We ran GGA-PBEsol on tetragonal BaOs2P2 [No. 139] (geometry optimized at the r²SCAN level) and found that its mean Fermi velocity is 4.91 ×10⁵ m/s.

When a surface Mo atom (bonded to 10 Mo, and to N of the adsorbate; 0.1 Å above the adsorbate-free surface's top heavy atom) beside intact adsorbed NMe3 on bare Mo(110) slab (adsorbed at an areal density of 0.89/nm²) is calculated with r2SCAN ΔSCF on r2SCAN+rVV10 geometries (remark: its lab check passed, but had no case like this), the core-level Mo 3d5/2 binding energy (from the Fermi level, calibrated to one measured line) is 227.82 eV, the core-level Mo 3d5/2 binding-energy shift (relative to the substrate's own line) is -0.07 eV, the initial-state part of the Mo 3d5/2 shift (relative to the substrate's own line) is 0.08 eV and the final-state (screening) part of the Mo 3d5/2 shift (relative to the substrate's own line) is -0.15 eV.

We ran PBEsol at r2SCAN's lattice on interstitial N next to interstitial N in monoclinic HfO2 [P21/c] (charge +2, at a 3-fold site of O, C1 symmetry, local vibrational mode: the 3rd highest of 4) (remark: its lab check passed, but had no case like this) and found that its harmonic wavenumber is 1068 cm-1.

When the dissociation step *CCCHCC → *CCHCC + *C on the (10-11) facet of Ru is calculated with optB88-vdW//rev-vdW-DF2 (remark: not checked against measurements), the reaction energy (each species adsorbed separately) is -0.63 eV.

When the reaction O-H* + (O)2HfCl2* → (O)3HfCl* + HCl (later ligand exchange; following O-H* + HfCl4 → O-HfCl3* + HCl and then O-H* + O-HfCl3* → (O)2HfCl2* + HCl; the grafted Hf is bonded to two O and one OH of the surface) on non-crystalline SiO2 with 4.1 surface OH per nm² (1.45 nm² slab cell) is calculated with RPBE//r2SCAN+rVV10 (remark: not checked against measurements; one patch of a glass that a learned potential made), the reaction energy (to the separated products) is 0.86 eV, the reaction energy (to the adsorbed products, before desorption) is 0.65 eV and the desorption energy of the gaseous product is 0.20 eV.

We ran ωB97M-V//ωB97X-D3(BJ) on the reactant complex of the gas-phase reaction MoF6 + Si(NH2)4 → Mo(NHSi(NH2)3)F5 + HF (singlet; second reactant: a molecular model of an amino group; surface modeled: silicon nitride) (remark: not checked against measurements) and found that its enthalpy at 298 K relative to the separated reactants is -60.7 kJ/mol.

When the Si_i defect in cubic In4AsP3 [No. 215] (ordered alloy) is calculated with r2SCAN+rVV10 (remark: the guest may have taken a host atom's site; this charge state isn't settled), the distance from the Si atom to its nearest neighbour, P (charge +4) is 2.28 Å.

We ran r²SCAN on the Be_Si defect in Si (charge -1, C3v but nearly Td symmetry, local vibrational mode: the 2nd highest of 2, degenerate) (remark: a nearby empty level may soften the modes too much; less sure, as it changed much in a smaller cell) and found that its harmonic wavenumber is 535 cm-1.

We ran RPBE-D3//r2SCAN+rVV10 on H2S adsorbed on hydroxylated α-Al2O3(1-102), with 4.1 terminal OH and 4.1 bridging OH per nm² (coverage 0.82 per nm², reacted: split into SH (on Al) and H (on O), 1 S-H bond opened) (remark: not checked against measurements; other products may be lower) and found that its reactive adsorption energy from the gas (negative if exothermic) is -1.43 eV.

We ran rev-vdW-DF2//r2SCAN+rVV10 on the reaction Zr* + 4 F* + 4 Hhfac(g) → Zr(hfac)4(g) + 4 HF(g) at the added Zr atom (originally bonded to 6 F) on β-ZrF4(100) + 1 ZrF4 unit (lateral cell area of 1.54 nm²) (remark: r2SCAN+rVV10 missed its lab check on which materials etch) and found that its overall reaction energy per atom removed is 1.14 eV.

When a freestanding 0.51 nm (100) film of orthorhombic NiSi [No. 62] (8 atomic layers thick, terminated on each side by Si 0.87 Å above the next Ni plane before relaxation, current in the [001] direction at 300 K) is calculated with RPBE on rescaled r2SCAN geometries (remark: not checked against measurements), the ballistic conductance per width (Fermi level shifted by -0.2 eV) is 6.59 G₀/nm, the ballistic conductance per width (Fermi level shifted by -0.1 eV) is 6.62 G₀/nm, the ballistic conductance per width (Fermi level shifted by +0.1 eV) is 4.11 G₀/nm and the ballistic conductance per width (Fermi level shifted by +0.2 eV) is 4.52 G₀/nm.

We ran r2SCAN+rVV10 on one He atom in a-HfSiO4 (site of lowest insertion energy in one supercell, nearest atom of the unperturbed glass 2.7 Å from its center, tightest contact He–O 2.72 Å, thermal motion neglected) (remark: a learned potential made the glass) and found that its harmonic wavenumber of the guest with the glass held still (highest mode) is 190 cm-1, its harmonic wavenumber of the guest with the glass held still (2nd highest mode) is 100 cm-1 and its harmonic wavenumber of the guest with the glass held still (3rd highest mode) is 60 cm-1.